DFT (r2SCAN) predicts that the (001) surface plane of Au1 Pd2 (C2/c, No. 15) (slab: large) has an adsorption energy of O by r2SCAN of 1.76 eV.

DFT (r2SCAN) predicts that the (0001) surface of UIrAl (P-62m) (slab: large) has an adsorption energy of O by r2SCAN of -3.012 eV.